Calculated properties

| Compound | System | Theory | Remark | O K-edge XANES onset energy at σ = 0.25 Mb [eV] | Spectral centroid Ec of the oxygen K-edge absorption in the range 528 to 548 eV [eV] | O K-edge NEXAFS peak position (1st of 3) [eV] | E_peak (O K-edge XAS, 2nd of 3 peaks) [eV] | Energy of the 3rd of 3 peaks in the O K-edge XAS spectrum [eV] |
|---|---|---|---|---|---|---|---|---|
| low-density a-InGaZnO₄ (ρ = 5.53 g/cm³) | O atom (neighbours Zn at 1.90 Å (which has 4 O), Ga at 1.95 Å (5 O), Zn at 1.98 Å (4 O), In at 2.32 Å (6 O)), non-defective cell, melt-quench realization 1, spectrum broadened by 1 eV, photon energies calibrated using the experimental ZnO peak | LAK with a full core hole on r²SCAN geometries | such values missed their lab check; a learned potential made the glass | 532.38 | 538.65 | 534.4 | 539.1 | 545.7 |